Crystal	Space group	Theory	Formation energy [eV per atom]
rhombohedral GaBP₂	#160	rSCAN	-0.21